compound; symmetry; system; theory; remark; result
4H-SiC; P6_3mc; (N_{C}–Ti_{Si}) defect complex, energetically preferred configuration in each charge state; hybrid DFT (HSE06); not checked against measurements; "ΔEf (q = +1, EF = E_VBM) at a hydrostatic volume change ΔV/V0 = -1.5% 48 meV; ΔEf (q = +1, EF = E_VBM) at a hydrostatic volume change ΔV/V0 = +1.5% -46 meV; E_form(ε_biax = -2%) − E_form(ε_biax = 0), (001) plane, q = +1, EF = EV 291 meV; E_form(ε_biax = +2%) − E_form(ε_biax = 0), (001) plane, q = +1, EF = EV -142 meV; ΔE_form (-1% strain, uniaxial stress ∥ [100], q = +1, EF at VBM, most stable orientation) 74 meV; ΔE_form (+1% strain, uniaxial stress ∥ [100], q = +1, EF at VBM, most stable orientation) -28 meV"
HfZrO4; Pc; La on Hf's site next to La on Zr's site, an ordered alloy, in its lowest form at each charge; hybrid DFT (HSE06); not checked against measurements; "ΔE^f (q = 0, hydrostatic, ΔV/V0 = -1.5%) 597 meV; ΔE^f (q = 0, hydrostatic, ΔV/V0 = +1.5%) -582 meV; ΔE_form (-2% biaxial strain, (001) plane, q = 0) 1012 meV; ΔE_form (+2% biaxial strain, (001) plane, q = 0) -964 meV; ΔEf (q = 0) at -1% strain under uniaxial stress along [100] 132 meV; ΔEf (q = 0) at +1% strain under uniaxial stress along [100] -130 meV"